triclinic Mn2 S4 V1 in #2 by DFT-r2SCAN (remark: metallic, and in good metals electrons carry most of the heat) => Pugh's ductility index (B/G) 1.64, longitudinal sound velocity 5.55 km/s, transverse acoustic velocity 3.22 km/s, average sound velocity 3.57 km/s, Debye temp. 410 K, κph,min 0.99 W/m-K
tetragonal Al2 Mn1 Pd9 in #123 by DFT-r2SCAN (remark: metallic, and in good metals electrons carry most of the heat) => Pugh's ductility index (B/G) 3.42, longitudinal sound velocity 4.90 km/s, transverse acoustic velocity 2.25 km/s, average sound velocity 2.53 km/s, Debye temp. 308 K, κph,min 0.87 W/m-K
tetragonal Ba2 Br1 O3 Y1 in #129 by DFT-r2SCAN => Pugh's ductility index (B/G) 1.76, longitudinal sound velocity 4.35 km/s, transverse acoustic velocity 2.47 km/s, average sound velocity 2.75 km/s, Debye temp. 295 K, κph,min 0.67 W/m-K
orthorhombic Ru5 Ta6 V1 in #65 by DFT-r2SCAN (remark: metallic, and in good metals electrons carry most of the heat) => Pugh's ductility index (B/G) 3.08, longitudinal sound velocity 5.06 km/s, transverse acoustic velocity 2.41 km/s, average sound velocity 2.71 km/s, Debye temp. 322 K, κph,min 0.88 W/m-K